{"compound": "Ag2AuVS4", "space_group": "I-42m", "system": "(100) surface, 5.5 Å film", "method": "HSEsol+SOC", "remark": "doubtful: this k-mesh is coarse for a metal", "E_vac − E_CBM [eV]": 4.6}
{"compound": "Sr₂HfS₄", "space_group": "Pbam, no. 55", "system": "(100)-oriented surface, 7.3 Å film", "method": "optPBE-vdW", "E_vac − E_CBM [eV]": 3.9}
{"compound": "CaAlSiH", "space_group": "P3m1, no. 156", "system": "(112̄0)-oriented surface, 10.3 Å film", "method": "DFT (LDA)", "E_vac − E_CBM [eV]": 3.9}
{"compound": "LiInSi₂O₆ pyroxene", "system": "(001)-oriented surface, 10.1 Å film", "method": "DFT-r2SCAN", "E_vac − E_CBM [eV]": 4.0}
{"compound": "strontium orthostannate (Sr₂SnO₄)", "space_group": "Cmce, no. 64", "system": "(110)-oriented surface, 5.2 Å film", "method": "DFT-HSE06", "E_vac − E_CBM [eV]": 1.7}
{"compound": "MgPb₃S₃Se", "space_group": "Cm, no. 8", "system": "(010)-oriented surface, 4.1 Å film", "method": "HISS", "E_vac − E_CBM [eV]": 2.6}
{"compound": "IrSbS", "space_group": "Pca2₁, no. 29", "system": "(010)-oriented surface, 12.0 Å film", "method": "r2SCAN+rVV10", "E_vac − E_CBM [eV]": 4.6}
{"compound": "AuSnInSe₃", "space_group": "Cmcm, no. 63", "system": "(110)-oriented surface, 11.5 Å film", "method": "DFT-HSE06", "E_vac − E_CBM [eV]": 4.7}
{"compound": "Cd₂Hg₂ZnS₅", "space_group": "I4̄m2, no. 119", "system": "(100)-oriented surface, 4.0 Å film", "method": "DFT-HSE06", "E_vac − E_CBM [eV]": 3.7}
{"compound": "Ca₄AuSnN₂", "space_group": "Amm2, no. 38", "system": "(110)-oriented surface, 5.7 Å film", "method": "DFT-HSE06", "E_vac − E_CBM [eV]": 2.3}
{"compound": "MgCd2SSe2", "space_group": "Immm", "system": "(001) surface, 11.7 Å film", "method": "DFT-PBEsol", "E_vac − E_CBM [eV]": 5.2}
{"compound": "Ca₂GeS₄", "space_group": "Fddd, no. 70", "system": "(010)-oriented surface, 12.1 Å film", "method": "DFT (LDA)", "E_vac − E_CBM [eV]": 4.2}
{"compound": "Hf2SnS6", "space_group": "P-31m", "system": "sheet, 1 layer", "method": "TM", "E_vac − E_CBM [eV]": 5.7}
{"compound": "In₃Ga₂As₂Sb₃", "space_group": "I4̄m2, no. 119", "system": "(100)-oriented surface, 4.4 Å film", "method": "SOGGA", "E_vac − E_CBM [eV]": 4.2}
{"compound": "SnSe2", "space_group": "R-3m", "system": "sheet, 1 layer", "method": "DFT (LDA)", "E_vac − E_CBM [eV]": 5.5, "experimental value": "SnSe2 (P-3m1): electron affinity 5.18 eV (n-type)"}
{"compound": "Cd3ZnS2Te2", "space_group": "P3m1", "system": "(11-20) surface, 4.3 Å film", "method": "DFT-PBEsol", "E_vac − E_CBM [eV]": 3.4}
{"compound": "RbMgSb", "space_group": "P4/nmm", "system": "(100) surface, 7.3 Å film", "method": "HSEsol+SOC", "E_vac − E_CBM [eV]": 2.7}
{"compound": "InAlAsSb", "space_group": "R3m", "system": "(11-20) surface, 6.5 Å film", "method": "DFT-r2SCAN", "E_vac − E_CBM [eV]": 4.6}
{"compound": "InAl3P3Sb", "space_group": "R3m", "system": "(11-20) surface, 8.1 Å film", "method": "optPBE-vdW", "E_vac − E_CBM [eV]": 4.2}
{"compound": "Cs3RbNa2As2", "space_group": "P3m1", "system": "(11-20) surface, 13.5 Å film", "method": "WC", "E_vac − E_CBM [eV]": 1.5}
{"compound": "silicon phosphide (SiP)", "system": "Al_Si center in a sheet, 1 in 32", "method": "DFT-PBEsol", "remark": "doubtful", "E_vac − E_CBM [eV]": 5.7}
{"compound": "CaO3", "system": "(010) film, about 9 Å thick", "method": "DFT-r2SCAN", "E_vac − E_CBM [eV]": 2.3}
{"compound": "Cd₂Zn₃Se₂Te₃", "space_group": "Cm, no. 8", "system": "(010)-oriented surface, 8.6 Å film", "method": "r2SCAN+D3(BJ)", "E_vac − E_CBM [eV]": 3.7}
{"compound": "Tl₂ZrSe₃", "space_group": "P2₁/m, no. 11", "system": "(010)-oriented surface, 4.0 Å film", "method": "HSE03", "E_vac − E_CBM [eV]": 3.5}